With PET-OMat-S+D3(BJ) (machine-learned potential), we obtain for Hf3PtS2Se6 in No. 10 (+1% uniaxial strain along [010]) an average volume per atom of 22.9 Å³ per atom.
With HISS, we obtain for W3Co2Al3 in No. 189 (+2.4% biaxial strain in the (11-20) plane) an average volume per atom of 14.3 Å³ per atom.